Simulation summary

With RS-DDH, we obtain for a neutral cadmium-site vacancy (site 1 of 3) in PbCd$_3$Se$_2$Te$_2$ (space group Pm) (32 atoms per supercell) a calculated widest gap near the Fermi level of 1.404 eV and a calculated gap between filled and empty levels of 1.404 eV.
Calculations on a substitutional chlorine impurity at the selenium site (site 2 of 2) in ordered PbS$_{0.375}$Se$_{0.5}$Te$_{0.125}$ (space group P4/mmm) (on 1 of 8 sublattice sites) with PBE0 yield a calculated widest gap near the Fermi level of 0.400 eV and a calculated gap between filled and empty levels of 0.000 eV.
Calculations on a neutral strontium-on-gallium antisite defect in ordered Sr$_{0.5}$Ca$_{0.5}$Ga$_2$O$_4$ (space group Imm2) (28 atoms per supercell) with HSE06 yield a calculated widest gap near the Fermi level of 2.897 eV, a calculated gap between filled and empty levels of 1.602 eV, a net spin moment of the cell of 1 μB and a largest spin moment on one atom of 0.763 μB.
Calculations on a substitutional scandium impurity at the antimony site in SnSb$_2$Te$_4$ (space group R$\bar{3}$m) (on 1 of 8 sublattice sites) with rMS-RPBEl yield a calculated widest gap near the Fermi level of 0.554 eV and a calculated gap between filled and empty levels of 0.554 eV.
Calculations on P substituting for S (next to 2 In and 1 Sc) in ScInS3 (space group Cc) (1 in 18) with HSE06+D3(BJ) (remark: doubtful) yield a calculated widest gap near the Fermi level of 1.160 eV.
With PBEsol, we obtain for CaTiF$_6$ (calcium hexafluorotitanate) (space group R$\bar{3}$) a calculated widest gap near the Fermi level of 4.881 eV and a calculated gap between filled and empty levels of 4.881 eV.
Calculations on a neutral S vacancy (site 3 of 4) in TlCr5S8 (space group C2/m) (28-atom cell) with HSE06 (remark: not the ground state) yield a calculated widest gap near the Fermi level of 0.443 eV, a calculated gap between filled and empty levels of 0.374 eV, a net spin moment of the cell of 32 μB and a largest spin moment on one atom of 3.381 μB.
With HSE06, we obtain for ordered In$_{0.5}$Ga$_{0.5}$As (space group Pmm2) a calculated widest gap near the Fermi level of 0.644 eV and a calculated gap between filled and empty levels of 0.644 eV. As measured, In0.5Ga0.5As (alloy, F-43m) has a band gap of 0.75 eV.
Calculations on SrV3O7 (space group Pmmn) with DD-r²SCANH yield a calculated widest gap near the Fermi level of 4.168 eV, a calculated gap between filled and empty levels of 4.168 eV and a largest spin moment on one atom of 1.046 μB.
Calculations on K$_2$AuSb (space group Cmcm) with DD-r²SCANH yield a calculated widest gap near the Fermi level of 1.851 eV and a calculated gap between filled and empty levels of 1.851 eV.
With GW (G₀W₀@r²SCAN), we obtain for ZrMo$_2$O$_8$ (zirconium molybdate) (space group P$\bar{3}$m1) a calculated widest gap near the Fermi level of 5.140 eV and a calculated gap between filled and empty levels of 5.140 eV.
Calculations on ordered In$_{0.4}$Ga$_{0.4}$Al$_{0.2}$N (space group Cm) with DSH yield a calculated widest gap near the Fermi level of 2.227 eV and a calculated gap between filled and empty levels of 2.227 eV.